DFT results

## a-InGaZnO4 model prepared by cooling at 3 K/ps, O atom (bonded to 2 In and 1 Ga; 2.77 Å from the defect) at interstitial H (charge +1; as a hydroxyl; nearest metals Zn at 2.3 Å, Ga at 2.4 Å, Zn at 2.4 Å, In at 2.6 Å and Zn at 2.7 Å)
r²SCAN results
remark: not checked against measurements; a learned potential made the glass; without the cell's charged background, about 0.2 eV higher per unit of positive charge; with the core hole its sign may differ
initial-state contribution to the O 1s binding energy shift from the average over O atoms in the defect-free film: -0.55 eV
ΔE_B(O 1s, initial state) with respect to the same site in the defect-free cell: -0.05 eV